Simulation summary

tetragonal ClFeO$_4$W (space group P4/nmm), neutral W vacancy (VW), 28 atoms per supercell
functional: r²SCAN+rVV10
remark: not the ground state
total magnetization of the cell: 14 μB

rhombohedral AlF$_6$Fe (space group R$\bar{3}$), neutral Fe-on-Al antisite (FeAl), 32 atoms per supercell
functional: vdW-DF-C09
total magnetization of the cell: 25 μB
highest spin moment of any atom: 4.191 μB

β-O$_5$V$_2$, Se substitutional on vanadium (Se$_{\mathrm{V}}$) (4-fold site), 1-in-8 replacement
functional: r²SCAN+D3(BJ)-ATM
total magnetization of the cell: 1 μB
highest spin moment of any atom: 0.123 μB

PbCl2-type Cl$_2$Eu, neutral Li interstitial defect (Li$_{\mathrm{i}}$), 24 atoms per supercell
functional: N12
total magnetization of the cell: 56.95 μB
highest spin moment of any atom: 6.816 μB

tetragonal Al$_5$NP$_4$ (space group I$\bar{4}$), neutral P-on-Al antisite (PAl) (next to 4 P), 30 atoms per supercell
functional: r²SCAN
remark: doubtful
total magnetization of the cell: 0.104 μB
highest spin moment of any atom: 0.011 μB

tetragonal CrIr$_2$Rh (space group P4/mmm), neutral Rh vacancy (VRh), 32 atoms per supercell
functional: BEEF-vdW
remark: doubtful
total magnetization of the cell: 10.44 μB

rhombohedral BiLiO$_6$Sc$_2$ (space group R3), neutral Sc vacancy (VSc) (site 2 of 2), 40 atoms per supercell
functional: r²SCAN
total magnetization of the cell: 3 μB
highest spin moment of any atom: 0.661 μB

Ga2AlPAs2 (space group P3m1), neutral As vacancy (site 3 of 4), 48-atom cell
functional: r²SCAN+rVV10
remark: doubtful: the moment doesn't fit the electron count, so bands are partly filled on this k-mesh
total magnetization of the cell: 0.778 μB
highest spin moment of any atom: 0.055 μB

Mg15Co (space group P-6m2), Li substituting for Mg (site 5 of 5), 1 in 45
functional: AM05
remark: doubtful
total magnetization of the cell: 3.163 μB

TiSe5 (space group Cmcm), Bi substituting for Se (3-fold site), 3.33% Bi
functional: r²SCAN+D3(BJ)
remark: doubtful: the moment doesn't fit the electron count, so bands are partly filled on this k-mesh
total magnetization of the cell: 0.667 μB
highest spin moment of any atom: 0.155 μB

2H-barium nickelate (space group P6_3/mmc), Mo_{Ni}, 25% Mo doping
functional: WC
total magnetization of the cell: 2 μB
highest spin moment of any atom: 1.372 μB

orthorhombic AlRbS$_2$ (space group Ama2), P substitutional on S (PS) (5-fold site), 1-in-16 replacement
functional: PBEsol+SOC
total magnetization of the cell: 1.006 μB
highest spin moment of any atom: 0.304 μB
highest atom-resolved orbital moment m$_L$ in absolute value: 0.003 μB

tetragonal CsIrO$_4$Rb$_2$ (space group I$\bar{4}$m2), F substitutional on O (FO), 1-in-16 replacement
functional: r²SCAN
total magnetization of the cell: 7.005 μB
highest spin moment of any atom: 0.785 μB

trigonal Ca$_3$STe$_2$ (space group P$\bar{3}$m1), neutral Li interstitial defect (Li$_{\mathrm{i}}$), 24 atoms per supercell
functional: r²SCAN
remark: doubtful: the moment doesn't fit the electron count, so bands are partly filled on this k-mesh
total magnetization of the cell: 0.665 μB
highest spin moment of any atom: 0.027 μB

L12 FeNi$_3$ (space group Pm$\bar{3}$m), Hf substitutional on Ni (HfNi), 1-in-24 replacement
functional: optB88-vdW
remark: doubtful
total magnetization of the cell: 35.3 μB

InGaAl2N4 (space group Pm), neutral Al vacancy (site 3 of 4), 32-atom cell
functional: GGA-PBEsol
remark: doubtful: the cell, or its vacuum, may be too small for this result
total magnetization of the cell: 1 μB
highest spin moment of any atom: 0.427 μB

tetragonal CrMo$_2$N$_2$Ta (space group P4mm), Nb substitutional on Ta (NbTa), 1-in-4 replacement
functional: HSE06
remark: doubtful: the k-mesh, or the interpolation on it, may be too coarse
total magnetization of the cell: 6.475 μB

CaP2O4H4 (space group C2/c), N substituting for O (2-fold site), 1 in 16
functional: AK13
total magnetization of the cell: 1 μB
highest spin moment of any atom: 0.577 μB

α-N$_4$Si$_3$ (space group P31c), Li substitutional on Si (LiSi) (site 1 of 2), 1-in-24 replacement
functional: r²SCAN
remark: doubtful: the cell isn't fully relaxed
total magnetization of the cell: 3 μB
highest spin moment of any atom: 0.520 μB

trigonal HfS$_2$Se$_2$Zr (space group P3m1), I substitutional on Se (ISe) (site 4 of 4), 1-in-16 replacement
functional: r²SCAN+D3(BJ)-ATM
remark: doubtful
total magnetization of the cell: 0.257 μB
highest spin moment of any atom: 0.042 μB

rhombohedral Li$_7$O$_6$Ta (space group R3), Pt substitutional on Li (PtLi) (site 1 of 3), 1-in-28 replacement
functional: GGA-PBEsol
total magnetization of the cell: 1 μB
highest spin moment of any atom: 0.493 μB

CuAl3As2Se2 (space group P-4m2), S substituting for As, 1 in 8
functional: HSE06
remark: doubtful
total magnetization of the cell: 0.000 μB
highest spin moment of any atom: 0.000 μB

ScInS3 (space group Cc), Cl substituting for S (next to 2 In and 1 Sc), 1 in 18
functional: DD-r²SCANH
remark: doubtful
total magnetization of the cell: 0.000 μB
highest spin moment of any atom: 0.068 μB

Al2S3 (space group C2/m), neutral Al vacancy (6-fold site), 60-atom cell
functional: GGA-PBEsol
remark: doubtful: the moment doesn't fit the electron count, so bands are partly filled on this k-mesh
total magnetization of the cell: 1.985 μB
highest spin moment of any atom: 0.208 μB